4H-SiC (P63mc), S on C's site next to interstitial O, 4H polytype, charge 0, on the C site with 4 Si at 1.89 Å, atom: Si with 1 O at 1.74 Å, 3 C at 1.88 to 1.94 Å and 1 S at 2.27 Å, 1.7 Å from the defect by DFT (r2SCAN) -> QTAIM atomic charge of Si in the ground state 2.79 e, Bader charge difference Δq of Si (defective minus pristine crystal) 0.06 e